DFT results

Zr3Pt4Si4 (C2/m), Ga substituting for Si (next to 6 Pt and 3 Zr), 1 in 12 by DFT (PBEsol) (remark: doubtful: it relaxed to a cell whose proportions differ from the given one's by over 8%) -> substitution energy 0.46 eV